First-principles data

DD-r2SCAN run on α-Al2O3 (No. 167), substitutional Hf on the Al site paired with substitutional Mg on the Al site (Hf_Al–Mg_Al), lowest formation energy configuration for each q (remark: the supercell may bias an open shell's anisotropy; not checked against measurements) finished: lowest principal elastic dipole moment at charge -1 and E_F = E_v (positive sign: defect expands the lattice) = 14.2 eV, P_2 (principal elastic dipole components ordered P_1 ≤ P_2 ≤ P_3, positive = expansive), q = -1, E_F = E_VBM = 35.2 eV, largest eigenvalue of the defect force-dipole tensor at charge -1, with the Fermi level at the valence band edge (positive when the defect expands the lattice) = 35.2 eV
DD-r2SCAN run on 4H-SiC (P63mc), Sc on Si's site next to vanadium (V, which isn't a vacancy) on Si's site, in its lowest form at each charge (remark: not checked against measurements) finished: lowest principal elastic dipole moment at charge -1 and E_F = E_v (positive sign: defect expands the lattice) = 17.6 eV, P_2 (principal elastic dipole components ordered P_1 ≤ P_2 ≤ P_3, positive = expansive), q = -1, E_F = E_VBM = 19.0 eV, largest eigenvalue of the defect force-dipole tensor at charge -1, with the Fermi level at the valence band edge (positive when the defect expands the lattice) = 23.5 eV